DFT results

compound; space group; functional; remark; mixing energy relative to AgGaS₂ and AgGaSe₂ in the Pna21 structure [meV per atom]
Ag4Ga4Se3S5; P1; rev-vdW-DF2; doubtful: it includes the strain energy of another functional's geometry; 5.251